crystal & space group & system & method & remark & result \\
\hline
AlPd6Ba2B & C2/m & neutral Pd vacancy (VPd), cell size N_atoms = 30 & GGA-PBEsol & doubtful: it relaxed to a cell whose proportions differ from the given one's by over 8% & N(E) within ~0.4 eV of EF 0.392 states/eV per atom \\
PdSnSe4 & C2/m & N substituting for Se (next to 2 Pd and 1 Sn), 1 in 24 & rVV10 & - & calculated energy separation between the highest filled and lowest empty states 0.000 eV \\
VZr5HfSb2 & Amm2 & - & LDA & doubtful: it includes the strain energy of another functional's geometry & alloy formation enthalpy from the P-62m parent compounds Zr6VSb2 and Hf6VSb2 11.15 meV atom⁻¹ \\
Hf3Ge3N8 & C2 & substitutional Ga impurity at the Ge site (GaGe) (site 1 of 2), site fraction 1/6 & PET-OMat-S (machine-learned potential) & - & substitutional energy -0.06 eV \\
InPd6La & P4/mmm & neutral Pd vacancy (VPd) (next to 4 La and 8 Pd), relative to the pure elements, supercell of 32 atoms & PET-OMat-S (machine-learned potential) & - & E_form 1.08 eV \\
PdHgRh2O6 & Cmmm & P substituting for O (2-fold site), 1 in 18 & GGA-PBEsol & - & N(E) within ~0.4 eV of EF 0.624 states/eV per atom \\
Al5Ni2PtCo2 & P4mm & neutral Al vacancy (VAl) (next to 5 Al, 4 Co and 4 Pt), relative to the pure elements, supercell of 40 atoms & r²SCAN & - & E_form 2.11 eV \\
NiPd2Co5 & R3m & - & MS-B86bl & - & N(E) within ~0.4 eV of EF 0.951 states/eV per atom; DOS spin polarization near EF -65.54 %; largest single-site spin moment (m_max) 1.903 Bohr magnetons \\
Al8CaSr3 & Cm & neutral Al vacancy (VAl) (site 1 of 4), cell size N_atoms = 36 & GGA-PBEsol & - & N(E) within ~0.4 eV of EF 0.511 states/eV per atom \\
AgAu8Pd2 & - & slab model of the (110) surface, approximately 8 Å thick, indexed in the unit cell of the ordered structure & r²SCAN & - & N(E) within ~0.2 eV of EF 0.273 states/eV per atom \\
Ni5FeB6 & Amm2 & neutral B vacancy (VB) (site 2 of 4), relative to the pure elements, supercell of 36 atoms & r²SCAN+rVV10 & doubtful: it includes the strain energy of another functional's geometry & E_form 0.35 eV \\
Ag3Cu2 & R-3m & Zn substituting for Cu (next to 3 Ag and 9 Cu), 1 in 16 & GGA-PBEsol & doubtful & substitutional energy -0.41 eV \\
HgZnCd4S3Te3 & Cm & - & PET-OMAD-S (machine-learned potential) & - & modulus of rigidity (Hill average) 15.61 GPa; Hill-averaged Young's modulus 42.29 GPa; highest phonon frequency at q = 0 for the cell used in the calculation 281.7 cm⁻¹; alloy formation enthalpy from the Cm parent compounds Cd4Hg2S3Te3 and Cd4Zn2S3Te3 -4.430 meV atom⁻¹; Poisson's ratio (Hill) 0.355; longitudinal wave speed cL in a polycrystal 3.436 km s⁻¹ \\
SbSe2 & C2/m & - & HSE06+D3 & - & atomic volume 27.5 Å^3/atom \\
In2ZnTi & P4/mmm & substitutional Mn impurity at the Ti site (MnTi), 25% Mn doping & HSE & - & DOS spin polarization near EF 8.81 %; M_tot per cell 5.111 Bohr magnetons; largest single-site spin moment (m_max) 4.301 Bohr magnetons \\
NiO & P42/mmc & - & r²SCAN & - & N(E) within ~0.4 eV of EF 0.359 states/eV per atom \\